First-principles data

Calculations on Cu3Ir3V2 (space group P-6m2) (on the lattice of V2Ru3Ir3) with r2SCAN yield a phonon-limited resistivity at 300 K of 45.9 μΩ cm. Calculations on BaPtSn3 (space group I4mm) with r2SCAN yield a phonon-limited resistivity at 300 K of 21.5 μΩ cm. Calculations on AsCa2PSn2 (space group P4mm) with r2SCAN yield a phonon-limited resistivity at 300 K of 31.3 μΩ cm. Calculations on Sr2Ga3Al4Si (space group P-4m2) with r2SCAN yield a phonon-limited resistivity at 300 K of 24.8 μΩ cm. With PBEsol, we obtain for CuScTi (space group P4/nmm) a phonon-limited resistivity at 300 K of 51.6 μΩ cm. Calculations on LuPSeZr (space group R3m) with r2SCAN yield a phonon-limited resistivity at 300 K of 58.3 μΩ cm. With r2SCAN, we obtain for AlAuNb (space group P-6m2) a phonon-limited resistivity at 300 K of 70.7 μΩ cm. Calculations on Mo2V (space group Cmcm) with r2SCAN yield a phonon-limited resistivity at 300 K of 5.6 μΩ cm. Experiment gives CSTi2 (211 MAX phase, P63/mmc) a resistivity of 52 μΩ cm (300 K). With PBEsol, we obtain for CSTi2 (space group R3m) (remark: doubtful) a phonon-limited resistivity at 300 K of 22.1 μΩ cm. With r2SCAN, we obtain for PtSi2Y3Zn3 (space group P-62m) a phonon-limited resistivity at 300 K of 67.1 μΩ cm. With PBEsol, we obtain for Ge2Ni (space group Pnnm) a phonon-limited resistivity at 300 K of 14.7 μΩ cm. Calculations on Au2Mg2Y (space group I4/mmm) with PBEsol yield a phonon-limited resistivity at 300 K of 13.9 μΩ cm.